First-principles data

We ran rev-vdW-DF2 on NO adsorbed on a bare TiSi2 (C54) (001) slab (coverage 0.64 per nm², reacted: split into N (on Si and Ti) and O (on Si and Ti), 1 N-O bond opened) (remark: not checked against measurements; the thin slab distorts; the surface is metastable, as it has a lower form; other products may be lower) and found that its energy of reactive adsorption from the gas phase, negative for exothermic adsorption is -6.53 eV.
When an O atom (neighbours Zn at 1.88 Å (which has 3 O), Zn at 1.94 Å (4 O), In at 2.12 Å (4 O); 2.99 Å from the defect) at an O vacancy (charge +1; the missing O was bonded to 3 In; nearest metals In at 2.2 Å, In at 2.3 Å, In at 3.0 Å, Zn at 3.2 Å and In at 3.7 Å) in low-density amorphous structure of InGaZnO4 at 4.75 grams per cubic centimetre is calculated with LAK on r2SCAN geometries (remark: not checked against measurements; a learned potential made the glass; this form is never the stable one in HSE06), the ¹⁷O Fermi contact term is -75.7 MHz, the smallest-magnitude principal component of the oxygen-17 hyperfine interaction is -68.6 MHz, the oxygen-17 principal hyperfine parameter A of intermediate magnitude is -68.6 MHz and the ¹⁷O hyperfine tensor eigenvalue of greatest magnitude is -89.9 MHz.
We ran r2SCAN+rVV10 on w-AlN with 25% of the cation sites occupied by Mg and 25% by Zr (dopants in fully substituted c-axis columns) (single-domain configuration, supercell of Al24Mg12Zr12N48, σij = 0 for all components) and found that its electronic (clamped-ion) part of the piezoelectric coefficient e33 is -0.39 C m⁻², its internal-strain part of the piezoelectric stress constant e33 is 3.20 C m⁻² and its clamped-ion component C33 of the elastic tensor is 359 GPa.
When silicon on the tungsten sublattice at the γus configuration for (112) slip by 1/2[11-1] in W (Im-3m, #229) is calculated with r2SCAN, the Q_Bader(Si), site nearest the fault plane is -0.48 e, the nearest-neighbour distance of Si at the site closest to the fault plane is 2.606 Å, the Q_Bader(Si), far from the fault is -0.40 e, the distance between Si and its closest neighboring atom, far from the fault is 2.744 Å and the relaxation volume at a bulk-like site far from the fault plane is -3.3 Å3.